Calculations on amorphous 88.3SiO2–11.7Al2O3 (mol%) with r²SCAN with HSE06's shift (remark: a learned potential made the glass) yield a calculated Tauc gap of 6.87 eV and a refractive index at 633 nm of 1.492.

Calculations on amorphous Si60Al40 oxynitride with 33% N with DFT-r2SCAN (remark: a learned potential made the glass) yield a static dielectric constant of 7.04.

With r²SCAN with HSE06's shift, we obtain for amorphous Si56B38Ge6 oxide (remark: a learned potential made the glass) a calculated Tauc gap of 7.20 eV and a refractive index at 633 nm of 1.465.

Calculations on amorphous P11Se89 with r²SCAN with HSE06's shift (remark: a learned potential made the glass; this method failed a lab check: Tauc gap, between like materials) yield a calculated Tauc gap of 1.55 eV.

Calculations on amorphous B0.43Al0.33Si0.24O0.896N0.483 with DFT-r2SCAN (remark: a learned potential made the glass) yield a static dielectric constant of 5.93.

Calculations on amorphous 55SiO2–25ZrO2–20TiO2 (mol%) with r²SCAN with HSE06's shift (remark: a learned potential made the glass) yield a calculated Tauc gap of 4.68 eV and a refractive index at 633 nm of 1.792.

Calculations on amorphous Ge5S60Se35 with r²SCAN with HSE06's shift (remark: a learned potential made the glass; this method failed a lab check: Tauc gap, between like materials) yield a calculated Tauc gap of 2.05 eV.

Calculations on amorphous Si0.76Zr0.16B0.08O0.603N0.905 with r²SCAN+rVV10 (remark: a learned potential made the glass) yield a density of 3.187 g/cm³, a Young's modulus of 150 GPa, a mean coordination of the cations of 4.19, a mean bond length of 1.784 Å and a formation energy of -1.83 eV/atom.